Relaxed structures from a DFT study of these cases:
- O on C's site with added H near the interface of nitrided SiO2 on the polar faces of 4H-SiC
- O on C's site near the interface of nitrided SiO2 on the polar faces of 4H-SiC

They can include metastable forms and reference structures, such as a clean host or a free molecule. Learned potentials proposed many of the starting structures, and made any amorphous part.

A periodic cell (C82H4N13O63Si122, charge +2, net moment 1 μB), relaxed in r2SCAN:
284
Lattice="11.0972 0 0 -0.4268 11.089 0 -0.4669 -0.38 26.8402" pbc="T T T"
C 7.959 0.713 0.533
C 2.002 2.074 0.699
C 6.321 6.52 0.738
C 3.261 7.298 0.684
C 0.178 7.961 0.669
C 10.104 2.952 0.78
C 1.192 5.072 0.844
N 4.98 1.389 0.914
N 8.345 8.799 0.878
N 5.379 9.581 0.859
N 2.422 10.26 0.943
N 10.516 10.984 0.886
N 7.069 3.615 0.967
N 4.17 4.29 0.968
N 9.221 5.834 0.997
Si 5.009 7.86 1.241
Si 7.078 10.025 1.233
Si 1.548 0.345 1.322
Si 9.697 1.151 1.281
Si 6.658 1.911 1.332
Si 3.731 2.596 1.341
Si 1.966 8.564 1.306
Si 10.015 9.303 1.261
Si 4.117 10.775 1.333
Si 0.738 3.346 1.397
Si 8.751 4.144 1.409
Si 5.82 4.785 1.42
Si 2.924 5.52 1.397
Si -0.189 6.257 1.432
Si 8.023 7.086 1.386
C 1.548 0.406 3.229
C 9.651 1.147 3.195
C 6.682 1.866 3.235
C 4.979 7.776 3.173
C 1.966 8.512 3.248
C 10.09 9.252 3.192
C 7.1 10.039 3.178
C 4.118 10.754 3.236
C 3.688 2.598 3.256
C 0.721 3.355 3.273
C 8.804 4.098 3.287
C 5.832 4.836 3.295
C 2.865 5.566 3.274
C -0.152 6.296 3.292
C 7.958 7.067 3.27
Si 0.257 1.635 3.842
Si 1.558 6.756 3.843
Si 6.681 8.307 3.846
Si 3.726 9.023 3.799
Si 0.666 9.784 3.803
Si 8.804 10.503 3.826
Si 6.255 0.154 3.869
Si 3.259 0.882 3.873
Si 8.377 2.366 3.873
Si 5.404 3.098 3.888
Si 2.429 3.836 3.896
Si 10.516 4.572 3.901
Si 7.533 5.338 3.909
Si 4.565 6.069 3.887
Si 9.663 7.548 3.884
C 0.252 1.644 5.737
C 3.713 9.015 5.73
C 8.81 10.492 5.744
C 6.243 0.142 5.784
C 3.248 0.879 5.809
C 8.381 2.362 5.774
C 5.409 3.097 5.785
C 2.426 3.849 5.79
C 10.523 4.588 5.79
C 7.537 5.333 5.797
C 4.562 6.068 5.784
C 1.557 6.772 5.76
C 9.671 7.551 5.781
C 6.672 8.289 5.766
C 0.679 9.792 5.755
Si 1.967 8.52 5.936
Si 1.519 0.441 6.298
Si 9.649 1.126 6.375
Si 6.682 1.865 6.416
Si 3.71 2.616 6.401
Si 0.709 3.365 6.389
Si 8.81 4.093 6.4
Si 5.837 4.825 6.418
Si 2.875 5.568 6.416
Si -0.161 6.315 6.406
Si 7.959 7.055 6.413
Si 4.986 7.772 6.42
Si 10.076 9.264 6.396
Si 7.104 10.002 6.404
Si 4.117 10.737 6.423
H 2.463 8.664 7.553
O 1.307 0.623 8.089
C 9.667 1.118 8.262
C 6.692 1.861 8.307
C 3.708 2.566 8.28
C 0.719 3.352 8.275
C 8.818 4.096 8.274
C 5.839 4.811 8.31
C 2.879 5.55 8.298
C -0.129 6.322 8.283
C 7.99 7.051 8.309
C 4.992 7.767 8.319
C 10.158 9.287 8.29
C 7.14 9.99 8.301
C 4.167 10.703 8.325
C 2.057 8.486 8.559
Si 10.908 -0.086 8.932
Si 7.969 0.628 8.944
Si 2.011 2.143 8.884
Si 10.076 2.852 8.87
Si 7.127 3.589 8.945
Si 1.162 5.105 8.903
Si 9.268 5.806 8.94
Si 8.421 8.777 8.95
Si 4.999 1.35 8.958
Si 4.14 4.308 8.96
Si 6.282 6.537 8.956
Si 0.286 8.017 8.982
Si 5.45 9.474 8.974
Si 3.344 7.21 9.055
Si 2.611 10.143 9.193
C 2.041 2.029 10.719
C 10.091 2.833 10.715
C -0.07 -0.098 10.81
C 8.003 0.624 10.836
C 5.006 1.343 10.849
C 7.147 3.588 10.835
C 1.177 5.094 10.76
C 9.287 5.796 10.837
C 6.291 6.533 10.849
C 8.44 8.774 10.838
C 4.153 4.303 10.863
C 3.312 7.231 10.929
C 0.306 8.009 10.879
C 5.439 9.468 10.873
C 2.478 10.2 11.017
Si 0.732 3.323 11.164
Si 9.723 1.144 11.447
Si 1.611 0.379 11.549
Si 6.716 1.865 11.463
Si 3.719 2.575 11.476
Si 8.873 4.06 11.453
Si 5.877 4.808 11.498
Si 2.857 5.506 11.537
Si -0.108 6.262 11.515
Si 8.007 7.039 11.454
Si 5.017 7.734 11.545
Si 10.142 9.27 11.492
Si 7.145 9.99 11.484
Si 4.197 10.713 11.549
Si 2.013 8.453 11.567
C 0.759 3.307 12.885
C 9.746 1.159 13.336
C 6.703 1.872 13.326
C 8.017 7.049 13.312
C 3.701 2.589 13.379
C 8.918 4.041 13.363
C 5.918 4.819 13.403
C 1.988 8.458 13.426
C 10.137 9.307 13.394
C 7.136 9.999 13.365
C 4.175 10.7 13.415
C 1.608 0.404 13.52
C 2.84 5.479 13.459
C -0.109 6.238 13.458
C 4.995 7.711 13.452
Si 0.373 1.825 13.922
Si 8.426 2.35 13.941
Si 2.229 3.715 13.916
Si -0.357 4.369 13.916
Si 7.679 5.321 13.942
Si 6.289 0.153 13.996
Si 3.357 0.875 14.047
Si 5.44 3.116 14.013
Si 9.695 7.573 13.979
Si 6.727 8.254 14.007
Si 3.709 8.966 13.983
Si 8.827 10.547 13.969
Si 4.571 5.949 14.086
Si 1.583 6.709 14.131
Si 0.737 9.726 14.112
C 0.744 3.284 15.209
O 7.966 5.445 15.55
H 6.747 8.251 15.486
O 8.424 2.19 15.576
O 3.504 8.928 15.598
O 8.587 10.745 15.598
N 6.336 0.414 15.727
O 3.662 0.966 15.664
O 4.569 5.676 15.716
N 9.517 7.773 15.681
N 5.391 3.101 15.765
N 0.749 9.417 15.848
N 1.646 6.779 15.895
Si 7.96 0.761 16.231
Si 5.083 1.465 16.332
H 0.723 3.26 16.297
Si 2.146 8.422 16.338
Si 8.998 6.314 16.453
O 10.37 5.436 16.705
Si -0.618 8.771 16.73
Si 5.025 4.492 16.76
Si 0.618 6.242 17.211
O 6.14 5.167 17.729
O 0.033 7.674 17.744
O 7.954 0.884 17.804
O 3.915 3.928 17.835
O 8.232 6.772 17.765
O 9.754 9.685 17.844
O 4.93 1.528 17.942
O 2.6 8.4 17.859
Si 6.881 6.353 18.542
O 1.165 5.644 18.631
O 5.961 7.68 18.689
O 0.29 0.64 18.834
Si 3.999 2.596 18.776
O 2.525 1.981 18.98
Si 10.013 10.467 19.236
Si 7.632 0.39 19.306
O 6.037 10.346 19.326
Si 2.479 8.848 19.395
O 2.083 10.414 19.388
Si 1.728 0.732 19.584
Si 5.547 8.841 19.746
O 9.01 -0.245 19.82
O 7.439 5.818 19.95
Si 0.687 6.371 20.047
O 3.961 8.777 20.021
O 10.147 6.222 20.132
O 1.44 7.828 20.121
O 7.414 1.738 20.164
O 4.628 2.843 20.232
O -0.373 9.792 20.566
Si 8.808 5.53 20.766
O 8.928 3.903 20.886
O 6.252 8.447 21.14
O 1.415 0.853 21.184
Si 7.923 2.719 21.362
O 1.198 5.635 21.402
Si 5.126 2.633 21.751
Si 0.204 10.66 21.833
O 6.551 3.386 21.934
O 5.409 1.08 22.145
O 8.569 6.157 22.229
O 7.564 10.453 22.175
O 8.665 1.849 22.518
Si 6.591 9.216 22.503
O 10.519 0.025 22.78
O 3.982 3.139 22.763
O 1.253 9.889 22.806
Si 8.969 0.334 23.003
Si 1.293 5.785 22.999
O 5.275 9.804 23.233
O 2.355 6.923 23.443
Si 5.254 0.235 23.514
Si 7.711 6.633 23.487
O 7.322 8.187 23.47
O 1.816 4.382 23.581
O 6.373 5.731 23.655
O -0.101 6.149 23.728
O 3.698 0.23 23.877
Si 3.179 3.672 24.043
Si 2.02 10.357 24.157
O 8.626 0.025 24.58
O 6.119 0.862 24.763
O 4.186 4.69 24.802
Si 5.286 5.868 24.828
O 8.613 6.544 24.811
O 4.576 7.328 24.761
Si 2.976 7.533 24.791
O 2.553 9.065 24.952
O 1.487 0.132 25.131
O 2.643 2.539 25.076
Si 10.107 6.065 25.069
O -0.075 2.169 25.195
O 8.236 2.387 25.344
Si 7.579 0.877 25.483
O 9.967 4.484 25.457
Si 1.405 1.662 25.651
Si 9.709 2.924 25.79
O 2.475 6.712 26.12
O -0.31 7.157 26.11
O 6.139 5.846 26.204
H 0.771 4.697 26.594

A periodic cell (C82H4N13O63Si122, charge -1), relaxed in r2SCAN:
284
Lattice="11.0972 0 0 -0.4268 11.089 0 -0.4669 -0.38 26.8402" pbc="T T T"
C 7.985 0.716 0.534
C 2.028 2.078 0.7
C 3.292 7.31 0.699
C 0.213 7.968 0.691
C 10.13 2.957 0.785
C 6.347 6.536 0.755
N 5.418 9.576 0.847
N 5.009 1.396 0.902
C 1.219 5.083 0.851
N 8.385 8.803 0.889
N 2.454 10.266 0.927
N 10.546 10.988 0.888
N 7.097 3.626 0.959
N 4.199 4.313 0.951
N 9.257 5.843 0.999
Si 9.726 1.15 1.3
Si 6.682 1.92 1.345
Si 3.765 2.615 1.341
Si 5.035 7.871 1.285
Si 1.997 8.572 1.338
Si 10.054 9.309 1.306
Si 7.111 10.021 1.256
Si 4.15 10.77 1.343
Si 1.58 0.34 1.352
Si 0.766 3.357 1.409
Si 8.778 4.154 1.428
Si 5.847 4.798 1.432
Si 2.948 5.537 1.426
Si 8.056 7.095 1.409
Si -0.154 6.271 1.47
C 1.585 0.404 3.236
C 9.674 1.149 3.192
C 6.711 1.872 3.232
C 3.723 2.623 3.225
C 4.998 7.79 3.197
C 1.994 8.52 3.236
C 10.136 9.262 3.22
C 7.135 10.045 3.183
C 4.158 10.741 3.217
C 0.746 3.363 3.268
C 8.832 4.105 3.29
C 5.861 4.85 3.294
C 2.885 5.584 3.29
C -0.116 6.31 3.316
C 7.987 7.076 3.278
Si 3.323 0.895 3.834
Si 0.284 1.638 3.845
Si 6.28 0.154 3.879
Si 8.405 2.369 3.888
Si 5.434 3.111 3.891
Si 2.456 3.845 3.902
Si 10.545 4.583 3.918
Si 7.561 5.347 3.924
Si 4.587 6.079 3.907
Si 1.593 6.806 3.916
Si 9.695 7.561 3.917
Si 6.704 8.313 3.867
Si 3.716 9.024 3.866
Si 0.731 9.768 3.889
Si 8.841 10.505 3.853
C 3.35 0.905 5.687
C 0.269 1.652 5.709
C 6.274 0.144 5.782
C 8.404 2.361 5.779
C 5.444 3.115 5.774
C 2.446 3.843 5.784
C 10.54 4.594 5.793
C 7.563 5.34 5.801
C 4.581 6.074 5.792
C 1.587 6.81 5.803
C 9.695 7.564 5.797
C 6.697 8.291 5.77
C 3.715 9.014 5.773
C 0.749 9.798 5.82
C 8.837 10.494 5.757
Si 1.621 0.498 6.231
Si 9.686 1.126 6.399
Si 6.701 1.866 6.421
Si 3.747 2.62 6.396
Si 0.72 3.361 6.393
Si 8.831 4.09 6.41
Si 5.858 4.838 6.424
Si 2.877 5.57 6.418
Si -0.131 6.323 6.418
Si 7.982 7.064 6.427
Si 4.999 7.793 6.425
Si 2.019 8.531 6.446
Si 10.126 9.29 6.439
Si 7.126 10.007 6.416
Si 4.131 10.74 6.41
O 1.86 0.969 7.758
C 9.634 1.119 8.267
C 6.671 1.856 8.311
C 3.768 2.65 8.286
C 0.714 3.381 8.276
C 8.816 4.086 8.282
C 5.857 4.831 8.311
C 2.884 5.542 8.295
C -0.145 6.313 8.295
C 7.971 7.041 8.316
C 4.99 7.772 8.32
C 2.018 8.434 8.333
C 10.098 9.227 8.315
C 7.115 9.988 8.307
C 4.101 10.723 8.32
Si 2.051 2.192 8.809
Si 7.975 0.624 8.937
Si 4.968 1.364 8.946
Si 10.084 2.826 8.86
Si 7.119 3.581 8.934
Si 4.167 4.334 8.943
Si 1.154 5.108 8.89
Si 9.255 5.801 8.934
Si 6.276 6.545 8.946
Si 3.296 7.24 8.965
Si 0.284 8.017 8.963
Si 8.409 8.771 8.953
Si 5.407 9.495 8.951
H 1.045 10.634 9.021
Si 10.402 10.949 9.034
Si 2.48 10.078 9.101
C 2.027 2.001 10.674
C 10.072 2.811 10.717
C 7.971 0.622 10.841
C 4.986 1.334 10.848
C 7.129 3.579 10.837
C 1.16 5.079 10.756
C 9.267 5.784 10.842
C 6.27 6.525 10.849
C -0.162 -0.13 10.921
C 4.141 4.299 10.86
C 3.281 7.234 10.879
C 0.281 8.006 10.884
C 8.406 8.754 10.851
C 5.42 9.466 10.861
C 2.469 10.159 10.983
Si 0.722 3.289 11.131
Si 3.692 2.557 11.446
Si 8.859 4.043 11.436
Si 1.582 0.347 11.5
Si 9.684 1.119 11.469
Si 6.69 1.854 11.453
Si 5.858 4.801 11.483
Si 2.842 5.508 11.497
Si -0.123 6.256 11.493
Si 7.984 7.027 11.45
Si 4.984 7.733 11.503
Si 1.994 8.446 11.54
Si 10.096 9.255 11.516
Si 7.124 9.985 11.469
Si 4.16 10.694 11.518
C 0.746 3.285 12.863
C 6.68 1.865 13.331
C 7.996 7.033 13.323
C 9.717 1.157 13.369
C 3.681 2.58 13.37
C 8.9 4.028 13.363
C 5.901 4.809 13.403
C 2.824 5.472 13.442
C 4.97 7.701 13.431
C 1.967 8.441 13.424
C 10.111 9.277 13.43
C 7.112 9.99 13.366
C 4.15 10.689 13.405
C 1.593 0.387 13.517
C -0.128 6.222 13.458
Si 0.358 1.808 13.906
Si 8.403 2.344 13.947
Si 2.214 3.705 13.89
Si -0.369 4.349 13.888
Si 7.661 5.305 13.936
Si 6.261 0.14 13.978
Si 3.332 0.862 14.026
Si 5.415 3.105 13.992
Si 9.676 7.55 13.981
Si 6.699 8.243 13.989
Si 3.688 8.956 13.959
Si 8.806 10.533 13.968
Si 4.552 5.943 14.061
Si 1.565 6.693 14.108
Si 0.717 9.713 14.098
C 0.738 3.279 15.19
H 6.71 8.233 15.472
O 8.381 2.19 15.593
O 7.949 5.417 15.559
O 3.496 8.906 15.589
O 8.554 10.727 15.611
N 6.306 0.399 15.726
O 3.636 0.959 15.658
O 4.555 5.676 15.71
N 9.509 7.736 15.699
N 5.365 3.093 15.761
N 1.629 6.757 15.894
N 0.739 9.398 15.855
Si 7.928 0.749 16.215
Si 5.057 1.455 16.309
H 0.718 3.264 16.28
Si 2.135 8.402 16.314
Si 8.984 6.282 16.452
Si 5.002 4.484 16.736
O 10.352 5.407 16.744
Si -0.621 8.741 16.723
Si 0.607 6.224 17.204
O 6.107 5.152 17.739
O 7.933 0.867 17.797
O 3.898 3.925 17.834
O 8.219 6.739 17.774
O 0.027 7.653 17.759
O 2.593 8.386 17.846
O 4.909 1.516 17.93
O 9.75 9.655 17.851
Si 6.864 6.331 18.537
O 1.16 5.632 18.637
O 5.952 7.665 18.7
O 0.276 0.629 18.828
Si 3.988 2.587 18.756
O 2.51 1.976 18.974
Si 10.004 10.45 19.227
Si 7.623 0.378 19.292
O 6.028 10.333 19.335
Si 2.467 8.838 19.373
O 2.072 10.406 19.38
Si 1.717 0.724 19.569
Si 5.535 8.829 19.748
O 9.002 -0.253 19.812
O 7.419 5.806 19.957
Si 0.676 6.368 20.039
O 3.947 8.771 20.013
O 10.133 6.215 20.128
O 1.432 7.826 20.118
O 7.407 1.727 20.154
O 4.615 2.82 20.221
O -0.381 9.791 20.568
Si 8.796 5.521 20.762
O 8.921 3.893 20.875
O 6.23 8.441 21.149
O 1.407 0.854 21.17
Si 7.913 2.708 21.351
O 1.179 5.644 21.405
Si 5.118 2.623 21.74
Si 0.202 10.663 21.831
O 6.541 3.385 21.91
O 5.425 1.077 22.145
O 8.572 6.143 22.228
O 7.578 10.433 22.165
O 8.651 1.837 22.504
Si 6.595 9.207 22.508
O 3.975 3.131 22.748
O 10.516 0.034 22.773
O 1.258 9.901 22.797
Si 8.963 0.327 23.007
Si 1.284 5.792 23.006
O 5.293 9.811 23.242
O 2.337 6.936 23.442
Si 5.272 0.244 23.526
Si 7.727 6.617 23.5
O 7.331 8.171 23.459
O 1.827 4.387 23.564
O 6.397 5.709 23.664
O -0.106 6.144 23.737
O 3.71 0.238 23.858
Si 3.183 3.671 24.04
Si 2.031 10.367 24.153
O 8.617 0.01 24.572
O 4.587 7.326 24.668
O 6.139 0.874 24.76
O 4.202 4.688 24.776
Si 5.295 5.873 24.827
O 8.632 6.55 24.816
Si 2.992 7.537 24.786
O 2.58 9.073 24.924
O 1.495 0.142 25.11
O 2.649 2.535 25.058
Si 10.122 6.065 25.104
O -0.058 2.172 25.19
O 8.268 2.373 25.332
O 9.975 4.479 25.447
Si 7.596 0.872 25.511
Si 1.417 1.663 25.673
Si 9.73 2.921 25.812
O 2.535 6.721 26.117
O -0.288 7.165 26.117
O 6.13 5.891 26.2
H 0.801 4.721 26.602

A periodic cell (C82H4N13O63Si122, charge +3), relaxed in r2SCAN:
284
Lattice="11.0972 0 0 -0.4268 11.089 0 -0.4669 -0.38 26.8402" pbc="T T T"
C 7.978 0.704 0.536
C 2.019 2.062 0.698
C 6.34 6.506 0.729
C 3.278 7.286 0.685
C 0.19 7.947 0.672
C 10.122 2.94 0.784
C 1.209 5.055 0.848
N 4.999 1.379 0.91
N 8.361 8.787 0.874
N 5.399 9.57 0.852
N 10.533 10.972 0.887
N 7.088 3.604 0.969
N 4.191 4.277 0.962
N 9.235 5.819 0.997
N 2.438 10.242 0.951
Si 5.031 7.847 1.223
Si 7.097 10.016 1.224
Si 1.564 0.335 1.31
Si 9.715 1.142 1.281
Si 6.679 1.901 1.328
Si 3.749 2.586 1.328
Si 1.983 8.551 1.305
Si 10.027 9.291 1.252
Si 4.141 10.765 1.318
Si 0.754 3.328 1.4
Si 8.768 4.13 1.407
Si 5.839 4.774 1.413
Si 2.944 5.504 1.386
Si -0.177 6.239 1.424
Si 8.039 7.073 1.377
C 1.57 0.396 3.224
C 9.677 1.134 3.209
C 6.704 1.858 3.236
C 3.71 2.59 3.25
C 5.004 7.762 3.158
C 10.101 9.237 3.185
C 7.119 10.028 3.176
C 4.144 10.748 3.221
C 0.739 3.336 3.287
C 8.822 4.085 3.29
C 5.85 4.825 3.292
C 2.887 5.548 3.265
C -0.141 6.277 3.287
C 7.976 7.055 3.267
C 1.987 8.499 3.293
Si 1.568 6.714 3.829
Si 6.702 8.295 3.839
Si 3.777 9.02 3.779
Si 0.664 9.784 3.784
Si 8.819 10.49 3.826
Si 6.279 0.147 3.86
Si 3.286 0.875 3.851
Si 0.284 1.615 3.854
Si 8.399 2.354 3.876
Si 5.425 3.09 3.883
Si 2.45 3.822 3.893
Si 10.531 4.554 3.905
Si 7.551 5.326 3.906
Si 4.584 6.059 3.879
Si 9.678 7.533 3.88
C 1.57 6.753 5.741
Si 2.007 8.507 5.732
C 3.748 9.015 5.707
C 0.692 9.769 5.734
C 8.827 10.476 5.75
C 6.264 0.137 5.778
C 3.283 0.875 5.792
C 0.297 1.607 5.791
C 8.41 2.347 5.782
C 5.428 3.092 5.784
C 2.445 3.842 5.791
C 10.545 4.57 5.797
C 7.554 5.322 5.797
C 4.575 6.064 5.78
C 9.685 7.537 5.781
C 6.686 8.279 5.764
Si 1.583 0.386 6.256
Si 9.673 1.102 6.383
Si 6.703 1.86 6.411
Si 3.729 2.619 6.396
Si 0.736 3.351 6.395
Si 8.827 4.083 6.403
Si 5.851 4.823 6.414
Si 2.886 5.569 6.409
Si -0.145 6.306 6.405
Si 7.969 7.046 6.41
Si 4.995 7.769 6.412
Si 10.089 9.248 6.398
Si 7.114 9.994 6.399
Si 4.139 10.73 6.396
H 2.099 8.48 7.487
O 1.588 0.363 8.279
C 9.71 1.102 8.27
C 6.708 1.862 8.304
C 3.724 2.591 8.281
C 0.734 3.317 8.281
C 8.828 4.086 8.278
C 5.843 4.82 8.307
C 2.87 5.578 8.295
C -0.13 6.31 8.286
C 7.983 7.047 8.308
C 4.977 7.782 8.311
C 10.139 9.268 8.3
C 7.115 9.998 8.299
C 4.109 10.736 8.303
C 1.992 8.528 8.563
Si 2.057 2.185 8.931
Si 10.084 2.844 8.886
Si 7.13 3.596 8.949
Si 1.165 5.106 8.912
Si 9.262 5.801 8.947
Si 7.973 0.626 8.953
Si 5.008 1.374 8.958
Si 4.146 4.342 8.965
Si 6.271 6.547 8.957
Si 3.319 7.252 9.043
Si 0.252 8 9.024
Si 8.391 8.77 8.956
Si 5.419 9.486 8.969
Si 10.445 10.952 8.991
Si 2.514 10.209 9.072
C 2.035 2.053 10.743
C 10.082 2.837 10.725
C -0.098 -0.097 10.841
C 7.989 0.633 10.839
C 4.995 1.367 10.841
C 7.136 3.6 10.836
C 1.164 5.108 10.765
C 9.271 5.801 10.843
C 6.272 6.548 10.848
C 8.413 8.783 10.841
C 4.142 4.326 10.864
C 3.288 7.259 10.917
C 0.266 8.011 10.903
C 5.408 9.485 10.86
C 2.42 10.25 10.908
Si 0.716 3.343 11.18
Si 9.7 1.155 11.467
Si 6.704 1.88 11.467
Si 3.716 2.601 11.49
Si 8.859 4.069 11.465
Si 5.866 4.823 11.505
Si 2.843 5.529 11.54
Si -0.13 6.265 11.535
Si 7.988 7.046 11.462
Si 4.995 7.749 11.543
Si 1.978 8.48 11.54
Si 10.108 9.269 11.521
Si 7.118 10.001 11.486
Si 4.16 10.738 11.511
Si 1.583 0.402 11.558
C 0.741 3.322 12.897
C 9.728 1.169 13.348
C 6.685 1.885 13.325
C 7.999 7.06 13.316
C 3.688 2.608 13.382
C 8.903 4.05 13.372
C 5.904 4.833 13.406
C 4.974 7.726 13.446
C 1.969 8.488 13.398
C 10.111 9.318 13.407
C 7.11 10.01 13.361
C 4.14 10.714 13.378
C 1.591 0.418 13.51
C 2.825 5.498 13.457
C -0.126 6.249 13.469
Si 0.356 1.839 13.931
Si 2.215 3.733 13.924
Si -0.374 4.381 13.935
Si 6.26 0.165 13.984
Si 3.338 0.89 14.039
Si 8.405 2.361 13.953
Si 5.426 3.131 14.021
Si 7.664 5.333 13.952
Si 9.675 7.583 13.992
Si 6.705 8.265 14.009
Si 3.687 8.985 13.968
Si 8.8 10.556 13.979
Si 4.556 5.963 14.091
Si 1.569 6.732 14.126
Si 0.717 9.741 14.111
C 0.735 3.291 15.22
H 6.723 8.263 15.487
O 8.395 2.193 15.583
O 7.959 5.456 15.555
O 3.483 8.958 15.58
O 8.553 10.747 15.602
N 6.303 0.419 15.714
O 3.639 0.975 15.652
O 4.555 5.684 15.718
N 9.498 7.786 15.689
N 5.374 3.109 15.768
N 0.733 9.433 15.841
N 1.641 6.804 15.885
Si 7.925 0.761 16.236
Si 5.057 1.472 16.331
H 0.717 3.264 16.308
Si 2.135 8.447 16.339
Si 8.992 6.323 16.463
O 10.372 5.45 16.692
Si -0.631 8.786 16.733
Si 5.016 4.503 16.77
Si 0.617 6.258 17.207
O 6.138 5.177 17.726
O 0.031 7.689 17.737
O 7.914 0.88 17.806
O 3.911 3.936 17.844
O 8.233 6.774 17.778
O 9.746 9.701 17.845
O 4.907 1.529 17.938
O 2.598 8.428 17.854
O 1.168 5.657 18.621
Si 6.88 6.355 18.554
O 5.962 7.681 18.701
O 0.293 0.646 18.836
Si 3.994 2.604 18.786
O 2.518 1.997 18.996
Si 10.012 10.479 19.24
Si 7.622 0.392 19.318
O 6.032 10.345 19.348
Si 2.478 8.86 19.399
O 2.088 10.427 19.4
Si 1.727 0.743 19.595
O 9.01 -0.228 19.819
Si 5.544 8.838 19.762
O 7.441 5.809 19.956
Si 0.691 6.375 20.045
O 3.957 8.772 20.026
O 10.152 6.218 20.129
O 1.435 7.836 20.113
O 7.411 1.745 20.17
O 4.641 2.841 20.234
O -0.375 9.797 20.566
Si 8.815 5.527 20.768
O 8.938 3.902 20.894
O 1.411 0.858 21.195
O 6.244 8.438 21.157
Si 7.93 2.719 21.369
O 1.211 5.641 21.398
Si 5.138 2.63 21.754
Si 0.207 10.658 21.836
O 6.559 3.386 21.945
O 5.421 1.078 22.153
O 8.581 6.162 22.23
O 7.57 10.447 22.174
O 8.672 1.844 22.522
Si 6.597 9.212 22.513
O 10.525 0.015 22.792
O 3.99 3.134 22.763
O 1.261 9.885 22.804
Si 8.976 0.327 23.001
Si 1.308 5.783 22.994
O 5.287 9.803 23.252
O 2.377 6.913 23.447
Si 5.263 0.235 23.52
Si 7.722 6.633 23.487
O 7.334 8.187 23.482
O 1.822 4.377 23.579
O 6.379 5.735 23.652
O -0.084 6.151 23.728
O 3.706 0.229 23.883
Si 3.186 3.669 24.039
Si 2.03 10.35 24.153
O 8.632 0.02 24.58
O 6.123 0.864 24.776
O 4.19 4.689 24.804
Si 5.298 5.859 24.827
O 8.624 6.533 24.814
O 4.587 7.321 24.798
Si 2.987 7.529 24.795
O 2.564 9.061 24.954
O 1.5 0.12 25.139
O 2.653 2.538 25.079
Si 10.119 6.058 25.063
O -0.064 2.158 25.196
O 8.247 2.385 25.353
Si 7.589 0.875 25.479
O 9.988 4.479 25.463
Si 1.418 1.654 25.643
Si 9.724 2.918 25.787
O 2.466 6.717 26.128
O -0.297 7.147 26.116
O 6.16 5.817 26.201
H 0.78 4.671 26.596
